{"formula": "low-density a-InGaZnO4 model with ρ = 5.24 g·cm⁻³", "case": "Ga atom (bonded to 4 O; 3.55 Å from the defect) at interstitial H (charge +1; as a hydroxyl; nearest metals Ga at 2.3 Å, Zn at 2.6 Å, In at 2.6 Å, Zn at 3.1 Å and Zn at 3.4 Å)", "xc": "DFT (r2SCAN)", "remark": "not checked against measurements; a learned potential made the glass; without the cell's charged background, about 0.2 eV higher per unit of positive charge; with the core hole its sign may differ", "initial-state chemical shift of the Ga 1s binding energy from its mean in the defect-free film [eV]": -0.22, "defect-induced initial-state shift in the Ga 1s binding energy of the same atom [eV]": 0.11}